{"formula": "NaSr4SnSe4", "sg": "I-4, #82", "xc": "r²SCAN", "shear modulus μ [GPa]": 23, "Young's modulus of elasticity [GPa]": 57}
{"formula": "BaNi2Pt6HgSi8", "sg": "P1", "xc": "PBEsol", "shear modulus μ [GPa]": 53, "Young's modulus of elasticity [GPa]": 141}
{"formula": "Pb8Cr7PoO32", "sg": "P1", "xc": "r²SCAN", "shear modulus μ [GPa]": 19, "Young's modulus of elasticity [GPa]": 50}
{"formula": "KHTe2O6F2", "sg": "P1, #1", "xc": "r²SCAN+rVV10", "shear modulus μ [GPa]": 29, "Young's modulus of elasticity [GPa]": 73}
{"formula": "Y6Zr3N8F2", "sg": "P-1, #2", "xc": "r²SCAN+rVV10", "shear modulus μ [GPa]": 73, "Young's modulus of elasticity [GPa]": 190}
{"formula": "Ba2Cd3O5", "sg": "Immm, #71", "xc": "r²SCAN", "shear modulus μ [GPa]": 40, "Young's modulus of elasticity [GPa]": 105}
{"formula": "KGd2H2S2", "sg": "R-3m", "xc": "r²SCAN", "shear modulus μ [GPa]": 35, "Young's modulus of elasticity [GPa]": 86}
{"formula": "Cu2FeS3", "sg": "Imm2", "xc": "r²SCAN", "shear modulus μ [GPa]": 21, "Young's modulus of elasticity [GPa]": 59}
{"formula": "Hf3Te4", "sg": "P63/m, #176", "xc": "r²SCAN+rVV10", "shear modulus μ [GPa]": 33, "Young's modulus of elasticity [GPa]": 83}
{"formula": "L12 TaRh3", "xc": "r²SCAN", "shear modulus μ [GPa]": 166, "Young's modulus of elasticity [GPa]": 417}
{"formula": "CaCo3As8O16", "sg": "P-4b2", "xc": "r²SCAN+U", "shear modulus μ [GPa]": 23, "Young's modulus of elasticity [GPa]": 62}
{"formula": "BaLa5Te6", "sg": "P4/nmm", "xc": "r²SCAN+rVV10", "shear modulus μ [GPa]": 23, "Young's modulus of elasticity [GPa]": 61}